DFT results

We ran DFT-r2SCAN on Al4PtNiCo6Ir4 [Fmmm] (remark: doubtful) and found that its mixing energy relative to Ir2Co3NiAl2 and Ir2Co3PtAl2 in the Pmmm structure is 6.733 meV atom⁻¹.